Simulation summary

formula; symmetry; system; method; remark; result
rutile SnO2; P42/mnm; Sc on Sn's site, charge 0, spin 1/2, about Cs symmetry, nucleus: Sn with 6 O at 2.04 to 2.07 Å, 4.71 Å from the atom with the most spin; PBEsol on HSE06 geometries; the isotropic part lacks core polarization; "isotropic ¹¹⁹Sn hyperfine coupling a 27.7 MHz; axial ¹¹⁹Sn hyperfine coupling b (A∥ = a + 2b) 0.33 MHz"
Ni2Si; Pnma; free-standing [010] nanowire (d = 0.57 nm), 9-atom Ni6Si3 repeat unit, axial transport at 300 K; PBEsol on rescaled r²SCAN geometries; "not checked against measurements; functionals differ widely on its moments"; "ballistic conductance (Fermi level shifted by -0.2 eV) 3.08 G₀; ballistic conductance (Fermi level shifted by +0.1 eV) 1.83 G₀; ballistic conductance (Fermi level shifted by +0.2 eV) 3.48 G₀"
freestanding (-111)-oriented monoclinic HfO2 (P21/c) thin film with a thickness of 5 cation layers; -; substitutional NH on O sites, 4 per side per 44 Å² cell; r²SCAN+rVV10; "the same calculation in HSE06 missed its lab check; sensitive to the arrangement of H; the k-mesh can miss a band edge"; ionisation energy (from the bulk band edge, mean of both faces) 4.89 eV
HfZrO4; Pc; F on O's site next to F on O's site, polar orthorhombic phase, Hf and Zr in alternate (001) planes, charge +1, spin 1/2, on the O site with 1 Hf and 2 Zr at a mean 2.11 Å and the O site with 2 Hf and 1 Zr at a mean 2.11 Å, about C1 symmetry, nucleus: Zr with 7 O at 2.03 to 2.30 Å, 3.47 Å from the atom with the most spin; DD-PBE0 on HSE06 geometries; "hardly checked against measurements for such a metal; this charge is never the stable one; much of the isotropic part may be the PAW potential's error; the isotropic part is numerically unsure by about 3 MHz; the orbital term is left out, and may be large; the isotropic part lacks core polarization"; isotropic ⁹¹Zr hyperfine coupling a -6.64 MHz
F-atom loss on electron ionization of gaseous TaFCl4 (products: TaCl4⁺ + F + 2 e⁻); -; -; CCSD(T)//ωB97X-D3(BJ); not checked against measurements; thermochemical threshold energy at 0 K 12.49 eV
GaN(10-10) with 1 ML of NH2 on Ga and 1 ML of H on N (1 ML = one per top-layer atom of that element); -; "N atom (in C6H18HfN3; bonded to 2 C and Hf; one of 3 alike) of the adsorbed product of the step N-H* + Hf(NMe2)4 → N-Hf(NMe2)3* + HNMe2, adsorption density 1.01 nm⁻²"; HSE06 ΔSCF on r²SCAN+rVV10 geometries; "its lab check passed, but had no case like this; the product may have lower forms"; "core-level N 1s binding energy (from the vacuum level of the adsorbate-free surface, calibrated to one measured line) 401.49 eV; core-level N 1s binding-energy shift (relative to the substrate's own line) 0.31 eV"
Zn-substituted perovskite BaTiO3 (1 Zn on Ba sites per 8 formula units); -; sp. gr. P4mm, zero applied stress; PBEsol; not checked against measurements; "lowest zone-center optical phonon (40-atom cell, no LO-TO splitting) 82 cm-1; highest zone-center optical phonon (40-atom cell, no LO-TO splitting) 786 cm-1"
O interstitial close to the Si(001)/Si2N2O interface; -; position 2.6 Å into a-Si2N2O from interface 2, 3 Si nearest neighbours at charge 0, 3 Si nearest neighbours at charge -2, EF at the top of the Si valence band, chemical potential set by O2 molecules; r2SCAN; "one site in one model; not checked against measurements"; "formation energy (charge 0) -2.87 eV; formation energy (charge -2) 0.01 eV"
interstitial O near the interface of Al2O3 on cation-terminated In0.5Ga0.5As(001); -; 0.7 Å into the In0.5Ga0.5As from interface 2, the lower cation-terminated (001) face of In0.5Ga0.5As against Al2O3, bonded to 1 Al + 1 Ga + 1 In at charge 0, bonded to 1 Al + 1 Ga at charge -2; TASK; "one site in one model; one charge is only metastable; the defect moves or rebonds away from this site; the same calculation in HSE06 missed its lab check"; transition level above valence band of In0.5Ga0.5As (0/-1) 1.13 eV
R3m InGaZnO4 with 6.25% of the O atoms replaced by Br (3.1×10²¹ cm⁻³); -; Ga/Zn layer-ordered crystal, charge-neutral dopants repeated periodically, Ga_1Zn_3-coordinated site of symmetry 3m, cell at the pristine-host r2SCAN lattice, spin-orbit omitted; r2SCAN; "the same calculation in HSE06 missed its lab check; the structure may be peculiar to so small a cell; the Fermi level is uncertain"; "Fermi level above the valence band edge 3.766 eV; rise of the absorption edge 2.022 eV"
Si; -; In_Si-Au_Si complex, spin-1/2 center with charge -1, near-Cs symmetry; PBEsol on HSE06 geometries; -; "net spin on all the Au atoms 0.14 electrons; net spin on all the In atoms 0.01 electrons; net spin on all the Si atoms 0.85 electrons"
amorphous In-Ga oxide (In:Ga = 1:1); -; "Ga atom (bonded to 5 O; 3.83 Å from the defect) at interstitial H (charge +1; as a hydroxyl; nearest metals Ga at 2.4 Å, Ga at 2.5 Å, Ga at 2.5 Å, Ga at 2.6 Å and In at 3.2 Å)"; HSE06 on r²SCAN geometries; "such values missed their lab check; a learned potential made the glass"; quadrupole coupling C_Q of ⁷¹Ga 17.3 MHz
the reaction Al(CH3)2(Cp)* → Al(CH3)(Cp)* + CH3* on Al-terminated Ni2Al3(10-11); -; -; optB88-vdW//rev-vdW-DF2; "this method puts whole depositions too far uphill; an adsorbate's ring lies on the surface, and has nearly left its metal"; reaction energy (each species adsorbed separately) -0.11 eV
pristine GaAs (110) facet; -; Cl atom (bonded to Cl, and to Ga of the surface) of intact adsorbed Cl2, adsorption density 0.74 nm⁻²; PBEsol ΔSCF on r²SCAN+rVV10 geometries; "not checked against measurements; at best metastable, as a reacted form is lower; less sure, as electrons probably drifted into a level that the hole pulls down"; core-level Cl 2p3/2 binding-energy shift (relative to Cl bonded to Cl in gaseous Cl2) -4.08 eV
reactant complex (RC) for the ligand-exchange reaction Ta(CH3)3Cl2 + AlCl3 → Ta(CH3)2Cl3 + Al(CH3)Cl2 in the gas phase; -; S = 0; ωB97X-D3(BJ); -; "Al-C distance (bond that the reaction forms) 3.55 Å; Al-C Mayer bond order (bond that the reaction forms) 0.00"
clean InAs(110) slab; -; "etch step (*AsH)(*Cl)InCl2 → the surface without it + InCl3(g) (InCl3 leaving; once the site has reacted with 3 HCl), surface area of 1.57 nm² per cell"; ωB97M-V//r²SCAN+rVV10; "not checked against measurements; it's only for a move to another site"; reaction energy (to the adsorbed products, before desorption) 0.00 eV